First-principles data

Within the RPA on formation and cohesion (on r2SCAN's orbitals), AlN (F-43m, cubic) is found to have a cohesive energy by the RPA of 5.59 eV per atom and a formation energy by the RPA of -1.591 eV per atom. In the lab, AlN (P63mc) shows a cohesive energy of 5.76 eV per atom (heats of formation). In the lab, AlN (hexagonal, P63mc) shows a formation enthalpy of -318 kJ/mol (298.15 K). Within the RPA on formation and cohesion (on r2SCAN's orbitals), Li2CN2 (I4/mmm, tetragonal) is found to have a cohesive energy by the RPA of 4.60 eV per atom and a formation energy by the RPA of -0.70 eV per atom. Within the RPA on formation and cohesion (on r2SCAN's orbitals), Ca7Ge3N2 (Cmmm, orthorhombic) is found to have a cohesive energy by the RPA of 3.40 eV per atom and a formation energy by the RPA of -0.73 eV per atom. Within the RPA on formation and cohesion (on r2SCAN's orbitals), Sr2CuGaO3S (P4/nmm) is found to have a cohesive energy by the RPA of 4.65 eV per atom and a formation energy by the RPA of -2.26 eV per atom. Within the RPA on formation and cohesion (on r2SCAN's orbitals), Sc4SiS3 (I4/mmm) is found to have a cohesive energy by the RPA of 5.30 eV per atom and a formation energy by the RPA of -1.75 eV per atom. Within the RPA on formation and cohesion (on r2SCAN's orbitals), 8H-ZnS (P63mc) is found to have a cohesive energy by the RPA of 2.95 eV per atom and a formation energy by the RPA of -1.03 eV per atom. When ZnS (sphalerite, F-43m) is measured, the formation enthalpy is -206 kJ/mol (298 K). When ZnS (zinc blende, F-43m) is measured, the cohesive energy is 609 kJ/mol. Ra6Ca7H26 (C2/m, monoclinic) was studied in the RPA on formation and cohesion (on r2SCAN's orbitals), where its cohesive energy by the RPA equals 2.56 eV per atom and its formation energy by the RPA equals -0.52 eV per atom. Within the RPA on formation and cohesion (on r2SCAN's orbitals), BaCd (Pm-3m) is found to have a cohesive energy by the RPA of 1.72 eV per atom and a formation energy by the RPA of -0.311 eV per atom.